Task: estimate the r²SCAN result for the (11-20) surface of hexagonal Cu4Mn3Si (P-6m2).
Answer: surface energy γ 1.4 J m⁻²

Q: What does PBEsol give for the (0001) surface of hexagonal MgMoN5ScV2 (P6_3mc)?
A: The surface energy γ is 2.2 J m⁻².